With r2SCAN ΔSCF on r2SCAN+rVV10 geometries, we obtain for a surface Hf atom (bonded to 6 O; 0.8 Å below the adsorbate-free surface's top heavy atom) beside intact adsorbed CHF3 on bare monoclinic-phase HfO2 (001) substrate (adsorbate coverage of 0.95 per nm²) (remark: its lab check passed, but had no case like this; the surface is metastable, as it has a lower form; its calibration, in a metal, may not carry over; a bond of the surface opens; less sure for a transition metal in a compound) a BE(Hf 4f7/2) relative to E_vac of the surface prior to adsorption (single-line experimental calibration) of 21.91 eV.

With PBEsol ΔSCF on r2SCAN+rVV10 geometries, we obtain for a Hf atom (in C6H18HfN3; bonded to 2 N and 2 H, and to 2 Ge of the surface) of the adsorbed product of the step Hf(NMe2)3* → Hf(NMe2)2* + NMe2* (earlier: Hf(NMe2)4 dissociates at its bond to NMe2) on clean Ge(100)-p(2×2) with buckled dimers (adsorbate coverage of 0.78 per nm²) (remark: its lab check passed, but had no case like this; its calibration, in a metal, may not carry over; the product may have lower forms; less sure, as electrons probably drifted into a level that the hole pulls down; less sure for a transition metal in a compound) a BE(Hf 4f7/2) relative to E_vac of the surface prior to adsorption (single-line experimental calibration) of 20.50 eV.

Calculations on a Hf atom (in C6H16HfN2O; bonded to O and 2 N, and to 2 O of the surface) of the adsorbed product of the step O-Hf(NEtMe)3* + O → O-HfO(NEtMe)2* + NEtMe (earlier: Hf(NEtMe)4 binds at O-H and loses NEtMe as HNEtMe) on α-cristobalite SiO2(101) with 4.9 single silanols per nm² (coverage 0.61 per nm²) with PBEsol ΔSCF on r2SCAN+rVV10 geometries (remark: its lab check passed, but had no case like this; its calibration, in a metal, may not carry over; the product may have lower forms; less sure for a transition metal in a compound) yield a BE(Hf 4f7/2) relative to E_vac of the surface prior to adsorption (single-line experimental calibration) of 21.17 eV.

With HSE06 ΔSCF on r2SCAN+rVV10 geometries, we obtain for a Hf atom (in Cl2Hf; bonded to 2 Cl, and to 4 O of the surface) of the adsorbed product of the step O-H* + O-HfCl3* → (O)2HfCl2* + HCl (earlier: HfCl4 binds at O-H and loses Cl as HCl) on hydroxylated monoclinic ZrO2(-111), with 4.5 bridging OH per nm² (coverage 0.75 per nm²) (remark: its lab check passed, but had no case like this; its calibration, in a metal, may not carry over; the product may have lower forms; less sure for a transition metal in a compound) a BE(Hf 4f7/2) relative to E_vac of the surface prior to adsorption (single-line experimental calibration) of 20.43 eV.

Calculations on a Hf atom (in Cl3H5HfN3Ti; bonded to 3 N, and to 3 N of the surface) of the adsorbed product of the step Hf-N-H* + TiCl4 → Hf-N-TiCl3* + HCl (earlier: HfCl4 binds at N-H and loses Cl as HCl, then NH3 replaces the grafted group's Cl with NH2, releasing HCl (three times)) on β-Si3N4(0001) with 6.0 NH2 and 6.0 NH per nm² (coverage 0.67 per nm²) with HSE06 ΔSCF on r2SCAN+rVV10 geometries (remark: its lab check passed, but had no case like this; its calibration, in a metal, may not carry over; the product may have lower forms; less sure for a transition metal in a compound) yield a BE(Hf 4f7/2) relative to E_vac of the surface prior to adsorption (single-line experimental calibration) of 19.51 eV.

With r2SCAN ΔSCF on r2SCAN+rVV10 geometries, we obtain for a Hf atom (in C7H11HfN; bonded to N and 5 C, and to 2 O of the surface) of the adsorbed product of the step O-H* + O-Hf(C5H5)(NMe2)2* → (O)2Hf(C5H5)(NMe2)* + HNMe2 (earlier: HfCp(NMe2)3 binds at O-H and loses NMe2 as HNMe2) on (0001) face of hexagonal-phase La2O3 after hydroxylation, with OH at an areal density of 10.0 nm⁻² (adsorbate coverage of 0.83 per nm²) (remark: its lab check passed, but had no case like this; one of several forms of this termination; the surface is metastable, as it has a lower form; its calibration, in a metal, may not carry over; the product may have lower forms; a little less sure, as it converged slowly; less sure for a transition metal in a compound) a BE(Hf 4f7/2) relative to E_vac of the surface prior to adsorption (single-line experimental calibration) of 19.24 eV.

With r2SCAN ΔSCF on r2SCAN+rVV10 geometries, we obtain for a Hf atom (bonded to 4 O, and to Ru of the surface) of intact adsorbed Hf(OtBu)4 on adsorbate-free Ru(0001) (adsorbate coverage of 0.63 per nm²) (remark: its lab check passed, but had no case like this; its calibration, in a metal, may not carry over; less sure for a transition metal in a compound) a Hf 4f7/2 binding energy (referenced to the Fermi level, calibrated to one measured line) of 15.33 eV.